MgSe [No. 194] by DD-RSH-CAM with spin-orbit coupling => calculated DD-RSH-CAM direct–fundamental gap difference E_g,dir − E_g 0.00 eV
Hg3Te2I2 [No. 24] by r²SCAN+rVV10 => formation energy per atom -0.29 eV per atom
K3InAl4Te8 [Cc] by HSE06 => calculated band-gap energy 2.37 eV
BaTeS3 [R3c] by r2SCAN => mass per unit volume 3.90 g/cc, decomposition energy ΔE_d (compound minus competing phases) 43 meV/atom, cohesive energy 3.66 eV per atom
Ba3SrNb2O9 [P63/mmc] by r²SCAN+rVV10 => formation energy per atom -3.23 eV per atom
KMgRhF6 [No. 62] by rev-vdW-DF2 => mass per unit volume 3.70 g/cc, decomposition energy ΔE_d (compound minus competing phases) 8 meV/atom
ZrTa2NbB4 [No. 25] by PBEsol with the coupling to phonons => Sommerfeld coefficient 5.76 mJ/(mol K²)
LiBaSnGe [No. 63] by r2SCAN => mass per unit volume 5.26 g/cc, decomposition energy ΔE_d (compound minus competing phases) 42 meV/atom, cohesive energy 3.28 eV per atom, N(E_F) 0.39 per eV per atom
LiScRhSn [No. 216] by PBE => net magnetic moment μ 0.00 Bohr magnetons per atom
Ta3WH4 [No. 10] by r2SCAN => formation energy per atom -0.06 eV per atom
ordered GeI1.5Br0.5 [No. 166], start: r²SCAN by derived from G0W0@r²SCAN => calculated absolute offset of the G₀W₀ energy gap E_g from 2.3 eV 0.45 eV
CaBe2N2 [No. 140] by an independent-particle absorption spectrum (r²SCAN, shifted to HSE06's gap) => IPA optical dielectric constant 4.46, constringence 23.6, spread of the absorption onset energy E_onset between polarisations 0.20 eV, calculated optical absorption edge minus bandgap 0.82 eV